DFT results

Formula & Space group & System & Method & Remark & Highest-frequency Γ mode without LO–TO splitting [cm^-1] \\
\hline
La$_3$AuS$_6$ & P$\bar{1}$ & -2.4% (001) biaxial strain & DFT-r2SCAN & without LO-TO splitting & 354 \\